{"compound": "vacuum-separated HfO2 (011) slab containing 8 cation planes and constructed from the non-centrosymmetric orthorhombic structure (space group Pca2_1)", "system": "polar axis along c, 2 O per surface replaced by 2 F each, per 37 Å² cell", "method": "r²SCAN+rVV10", "remark": "not checked against measurements; the bare film is only metastable", "ΔIP vs. bare film (bulk VBM reference, mean of both surfaces) [eV]": 3.42}